(001) Na2MgBr4 surface in Cmmm
functional: r2SCAN+rVV10
γ_surf: 0.30 J/m²